{"compound": "bare Rh(111) surface", "system": "band of the antisymmetric Rh-O stretch of O bonded to C and three Rh (mixed with the skeletal bend at Rh bonded to O and 9 Rh; the higher in wavenumber of 2 such; one mode per cell) at the reacting site before the step OMe* + H* → MeOH (earlier: MeOH dissociates at a bond to H), cell area 1.0 nm²", "method": "r²SCAN+rVV10", "remark": "not checked against measurements", "infrared band strength per cell for out-of-plane polarisation [km/mol]": 0.2}
{"compound": "MoSi2", "space_group": "I4/mmm", "system": "0.2 atomic percent excess silicon", "method": "RPBE + dilute-defect thermodynamics", "remark": "the same calculation in r2SCAN missed its lab check on diffusion in compounds; a lower path may exist; may not be converged with the cell's size", "apparent activation energy for diffusion parallel to c by the Mo vacancy mechanism at 300 °C, formation and migration energies combined [eV]": 6.94, "Arrhenius activation energy of D_c for the Mo antisite-vacancy pair at 300 °C, including defect formation and migration [eV]": 12.29, "Arrhenius activation energy of D_c for the Si antisite-vacancy pair at 300 °C, including defect formation and migration [eV]": 6.11, "effective diffusion activation energy parallel to c at 300 °C, divacancy mechanism, including formation and migration terms [eV]": 7.10, "effective activation energy of Mo interstitial diffusion along the c axis at 300 °C (formation + migration) [eV]": 12.67, "effective activation energy of Si interstitial diffusion along the c axis at 300 °C (formation + migration) [eV]": 6.23}
{"compound": "ZnTe (F-43m) with Cl on 6.25% of the Te sites (1.1×10²¹ cm⁻³)", "system": "periodic array of neutral dopants, at the undoped r2SCAN+rVV10 lattice, no spin-orbit coupling", "method": "r2SCAN", "remark": "the same calculation in HSE06 missed its lab check", "theoretical doped-minus-undoped band gap difference using the host-like band edges [eV]": -0.255}
{"compound": "one Hf atom on free-standing monolayer 1H-MoTe2 with one Mo vacancy", "system": "where it lands, in a periodic sheet of 62 atoms", "method": "HSE06+rVV10 on r²SCAN+rVV10 geometries", "remark": "the spin state depends on the k-mesh", "HOMO level, with the atom-side vacuum level as zero [eV]": -5.30, "E_LUMO vs. vacuum level on the side with the atom [eV]": -4.61}
{"compound": "m-HfO2(001) between two Ti3AlC(001) contacts", "system": "O atom (bonded to 2 Hf at 1.97 to 2.04 Å and 1 La at 2.41 Å; bonded to the added La; 2.7 Å into the monoclinic HfO2(001) from the electrode's outer plane) at La on Ti's site (0.5 Å outside the electrode's outer plane) in a stack", "method": "PBEsol ΔSCF on r²SCAN geometries", "remark": "atoms' shifts narrowly missed their lab check; one small model of the interface; atoms move off their sites; the stack's own moments are left out; the oxide's binding energies are probably too high", "Fermi-level-referenced O 1s binding energy (calibrated with one measured line) [eV]": 530.86}
{"compound": "homogeneous gas-phase protolytic reaction between HfCl4 and CH3CH2OH producing Hf(CH3CH2O)Cl3 and HCl", "method": "r²SCAN-D4//ωB97X-D3(BJ)", "remark": "the same calculation in ωB97M-V missed its lab check on transition metals' reaction enthalpies", "ΔH of reaction at 298 K [kJ/mol]": -6.5}
{"compound": "HfO2", "space_group": "Pca2_1", "system": "H-Ti pair (H_i–Ti_Hf), charge 0, C1 symmetry, local vibrational mode: the highest of 3, mainly a stretch of O-H", "method": "HSE06 at r²SCAN's lattice", "harmonic wavenumber [cm^-1]": 3694}
{"compound": "near-interface V_S–Cl defect in an a-HfO2/ML WS2 stack", "system": "within 1L WS2, 1.5 Å away from interface no. 1", "method": "HISS", "remark": "one site in one model; a metastable level in HSE06; includes a wider rearrangement of the stack; the same calculation in HSE06 missed its lab check", "CTL (+1/0) referenced to the VBM of single-layer WS2 [eV]": 1.62}